[PBEsol] Rh3CuZn2 (Cmmm): formation energy = -0.2 eV atom⁻¹